Simulation summary

Formula; Symmetry; Theory; Result
ScAlTe3; Ama2; r²SCAN+rVV10; "electron affinity of the monolayer 4.42 eV; single-layer thickness (outermost atoms, center to center) 8.32 angstrom; interlayer d-spacing of the bulk 11.67 angstrom; closest interlayer contact distance 4.00 angstrom"
PtTeSe4; C2/m, monoclinic; r²SCAN+rVV10; "electron affinity of the monolayer 4.55 eV; single-layer thickness (outermost atoms, center to center) 3.18 angstrom; interlayer d-spacing of the bulk 5.93 angstrom; closest interlayer contact distance 3.65 angstrom"
InTe; P63/mmc, hexagonal; r²SCAN+rVV10; "electron affinity of the monolayer 3.73 eV; single-layer thickness (outermost atoms, center to center) 5.55 angstrom; relaxation strain of the exfoliated layer -0.2 %; interlayer d-spacing of the bulk 8.94 angstrom; closest interlayer contact distance 4.21 angstrom"
LiWCl6; P1, triclinic; r²SCAN+U+rVV10; "electron affinity of the monolayer 5.75 eV; net magnetisation M of the isolated layer 0.50 μB per formula unit; single-layer thickness (outermost atoms, center to center) 2.88 angstrom; interlayer d-spacing of the bulk 5.70 angstrom; closest interlayer contact distance 3.54 angstrom"
La2NI2Cl; C2/m, monoclinic; r²SCAN+rVV10; "electron affinity of the monolayer 4.00 eV; single-layer thickness (outermost atoms, center to center) 6.72 angstrom; relaxation strain of the exfoliated layer -0.5 %; interlayer d-spacing of the bulk 8.14 angstrom; closest interlayer contact distance 3.72 angstrom"
Sb2Te2S; R-3m; r²SCAN+rVV10; "electron affinity of the monolayer 4.18 eV; single-layer thickness (outermost atoms, center to center) 6.83 angstrom; relaxation strain of the exfoliated layer -0.2 %; interlayer d-spacing of the bulk 10.02 angstrom; closest interlayer contact distance 4.00 angstrom"
SnS2; P-3m1, trigonal; r²SCAN+rVV10; "electron affinity of the monolayer 5.16 eV; single-layer thickness (outermost atoms, center to center) 2.93 angstrom; relaxation strain of the exfoliated layer -0.2 %; interlayer d-spacing of the bulk 5.97 angstrom; closest interlayer contact distance 3.70 angstrom"
PbI2; R-3m, rhombohedral; r²SCAN+rVV10; "electron affinity of the monolayer 3.67 eV; single-layer thickness (outermost atoms, center to center) 3.77 angstrom; relaxation strain of the exfoliated layer 0.0 %; interlayer d-spacing of the bulk 7.07 angstrom; closest interlayer contact distance 4.23 angstrom"
Sr3Sb2Te2S4; R-3m, rhombohedral; r²SCAN+rVV10; "electron affinity of the monolayer 4.12 eV; single-layer thickness (outermost atoms, center to center) 17.27 angstrom; relaxation strain of the exfoliated layer 0.0 %; interlayer d-spacing of the bulk 20.45 angstrom; closest interlayer contact distance 4.00 angstrom"
Li2ThCl8; C2/m, monoclinic; r²SCAN+rVV10; "electron affinity of the monolayer 5.35 eV; single-layer thickness (outermost atoms, center to center) 3.52 angstrom; interlayer d-spacing of the bulk 5.00 angstrom; closest interlayer contact distance 3.57 angstrom"
MgV2I6; C2/m, monoclinic; r²SCAN+U+rVV10; "electron affinity of the monolayer 2.96 eV; single-layer thickness (outermost atoms, center to center) 3.32 angstrom; relaxation strain of the exfoliated layer 0.0 %; interlayer d-spacing of the bulk 6.82 angstrom; closest interlayer contact distance 4.20 angstrom"
TlPaOBr4; C2/m, monoclinic; r²SCAN+rVV10; "electron affinity of the monolayer 5.17 eV; single-layer thickness (outermost atoms, center to center) 3.81 angstrom; interlayer d-spacing of the bulk 6.39 angstrom; closest interlayer contact distance 3.85 angstrom"